formula & space group & case & theory & potential energy offset for electrons across the fault, cation-face side minus anion-face side [eV] \\
\hline
SiC & P6$_{3}$mc & I1-type BSF on (0001) & HSE06 on r2SCAN geometries & -0.127 \\